First-principles data

Compound; Space group; Theory; Frequency of the most intense Raman mode [cm⁻¹]; Strongest Raman peak area as % of total spectral area; Absolute Raman efficiency of the dominant peak [×10⁻⁹ per cm per sr]; Total Raman scattering efficiency [×10⁻⁹ per cm per sr]; Average electronic contribution to the dielectric constant
Ba4Ta2O9; P63/m; r2SCAN; 803; 17; 67; 410; 3.63